SrLa₃Mn₃AlSi₄B₁₂ (space group P1, no. 1) by DFT (r2SCAN) → energy of formation -0.56 eV per atom
VSe₅ (space group C2, no. 5) by hybrid DFT (HSE06) → computed least direct gap 1.77 eV